Formula & Symmetry & System & Method & Remark & Result \\
\hline
BeZn$_3$Se$_2$Te$_2$ & Pmm2 & - & DFT-r2SCAN & - & effective mass of electrons 0.15 m_e \\
Ca$_2$Cu$_6$P$_5$ & I4/mmm & under biaxial strain of -0.8% in the (001) plane & DFT-PBEsol & - & volume 14.5 Å^3/atom \\
Ce$_2$PdPt$_5$Al$_4$ & Cmmm & - & DFT-r2SCAN & - & spin polarization P close to the Fermi level 51.17 %; maximum site-projected spin moment 1.029 Bohr magnetons \\
Ca$_4$ZnCu$_5$Sn$_2$ & Amm2 & - & PET-OMAD-S (machine-learned potential) & - & bulk elastic modulus 64 GPa \\
Sr$_2$CoAuIn$_4$ & Amm2 & - & DFT-r2SCAN & - & E$_{form}$ -0.39 eV/atom \\
CdNb$_2$O$_6$ & C2/m & - & DFT-PBEsol & - & median optical transition energy 7.091 eV \\
Li4TiS4 & I-42m & - & DFT-PBEsol & - & elastic constant C$_{13}$ 18.00 GPa; elastic constant C$_{33}$ 31.76 GPa; elastic constant C$_{44}$ 10.96 GPa; Poisson's ratio (Voigt–Reuss–Hill average) 0.287; longitudinal sound velocity v$_l$ (polycrystalline) 4.905 km/s; transverse elastic wave velocity in the polycrystal 2.682 km/s \\
SnMg$_2$S$_3$ & P3m1 & - & PET-OMat-S (machine-learned potential) & without LO-TO splitting & maximum zone-center phonon frequency (no LO-TO splitting) 342 1/cm \\